r²SCAN run on ZnHfF6 [R-3] finished: mean Bader basin volume (Zn) = 8.4 Å³, mean Bader basin volume (Hf) = 9.8 Å³, mean Bader basin volume (F) = 15.8 Å³
r2SCAN+rVV10 run on NiCa3Sb3 [C2/m, monoclinic] finished: mean Bader basin volume (Ca) = 14.9 Å³, mean Bader basin volume (Ni) = 18.3 Å³, mean Bader basin volume (Sb) = 39.1 Å³